Calculated properties

Calculations on a 2D sheet of GeGaSbTe4 in R3m, #160 (layer count 1) with rev-vdW-DF2 yield a formation enthalpy of -0.1 eV per atom. Calculations on Ta2Li16P8O in R-3, #148 with DFT-PBEsol yield a formation enthalpy of -0.8 eV per atom. Calculations on InScYN3 in P3m1, #156 with BLYP (remark: doubtful: it includes the strain energy of another functional's geometry) yield a formation enthalpy of -1.3 eV per atom. With DFT-r2SCAN, we obtain for ZrHf2CN2 in Pm, #6 a formation enthalpy of -1.8 eV per atom.